DFT results

Formula, Space group, measured, Method, Result
α-Mg2C3, -, density = 2.21 g/cm³ (X-ray density), r²SCAN, mass per unit volume 2.24 g/cc; E_compound − E_competing phases 59 meV per atom; atomization energy per atom 5.19 eV/atom
Hf4NbC5, R-3m, -, r²SCAN, mass per unit volume 11.78 g/cc; E_compound − E_competing phases 7 meV per atom; atomization energy per atom 8.04 eV/atom; density of states at the Fermi level 0.21 per eV per atom